DFT (r2SCAN) predicts that cubic NbCoZn2 [F-43m] has a CIELAB lightness L* of 81, a colour parameter a* of -2, a b* of 2 and a CIELAB chroma C* of 3.

DFT (r2SCAN) predicts that orthorhombic Ta3W3Mo2 [Immm] has a CIELAB lightness L* of 80, a colour parameter a* of 2, a b* of 1 and a CIELAB chroma C* of 2.